Formula & Space group & Case & Functional & Calculated width of the largest electronic gap close to EF [eV] & Calculated electronic gap between occupied and empty levels [eV] \\
\hline
Cs2TeOF4 & Cmcm & neutral Cs vacancy (12-fold site), 32-atom cell & PBEsol & 4.756 & 0.156 \\